| Crystal | Symmetry | System | Functional | Result |
|---|---|---|---|---|
| GdGaO3 (gadolinium orthogallate) | C2/m, No. 12 | - | SevenNet-0 (machine-learned potential) | formation energy -2.57 eV atom⁻¹ |
| MnNi6Ga | P4/mmm | Fe substituting for Ni (next to 4 Mn and 8 Ni), 1 in 24 | DFT-PBEsol | substitutional energy 0.43 eV |